Crystal & Case & Method & Remark & Thermodynamic transition level ε(0/-1) referenced to the valence band maximum of monoclinic HfO$_2$ [eV] & Thermodynamic transition level ε(-1/-2) referenced to the valence band maximum of monoclinic HfO$_2$ [eV] \\
\hline
oxygen vacancy with 2 incorporated hydrogen atoms near the interface of monoclinic HfO$_2$(001) on amorphous SiO$_2$ & 0.7 Å into the monoclinic HfO2 from interface 1 & r²SCAN & one site in one model; one charge is only metastable; the same calculation in HSE06 missed its lab check & 4.74 & 4.78 \\